Simulation summary

According to r²SCAN, for its lowest face, Mn3Co3Ga2 [R3m] has a surface energy of 2.01 J/m² and a workfunction ϕ of 4.63 eV.
According to r²SCAN+D4, for its lowest face, Sb4Te3 [R-3m] has a surface energy of 0.17 J/m².
According to r²SCAN, for its lowest face, D019 Ti3Ga [P63/mmc] has a surface energy of 2.03 J/m² and a workfunction ϕ of 4.10 eV.
According to r²SCAN, for its lowest face, NiIrO4 [Cmmm] has a surface energy of 0.77 J/m² and a workfunction ϕ of 6.83 eV.
At the r²SCAN, for its lowest face level, ScTi4N5 [Immm] shows a surface energy of 1.45 J/m² and a workfunction ϕ of 2.61 eV.
According to r²SCAN, for its lowest face, Sc2ZrN3 [Immm] has a surface energy of 1.47 J/m² and a workfunction ϕ of 2.10 eV.
According to r²SCAN, for its lowest face, CaMnRuGe2 [I-4m2] has a surface energy of 1.17 J/m² and a workfunction ϕ of 2.20 eV.
According to r²SCAN, for its lowest face, La5B2N6 [C2/m] has a surface energy of 0.98 J/m² and a workfunction ϕ of 1.64 eV.